DFT results

At the r2SCAN + transition-state theory level, oxygen vacancy in low-density amorphous InGaZnO4 (5.24 g/cm³) (remark: a learned potential made the glass; not checked against measurements) shows a standard deviation across samples of the Arrhenius activation energy of defect diffusion, charge state +2, 100 to 400 °C of 0.24 eV.